DFT results

We ran rev-vdW-DF2 on the surface reaction AlHI* → AlH* + I* on aluminum-terminated D023-ZrAl₃(110) and found that its aluminum-iodine distance in the activated complex (bond being broken) is 2.97 angstrom, its ν_imag of the transition state (magnitude, slab frozen) is 17 cm-1, its q_Bader(ads) at the TS is -0.64 e and its zero-point vibrational energy correction to the forward reaction barrier is -0.03 eV.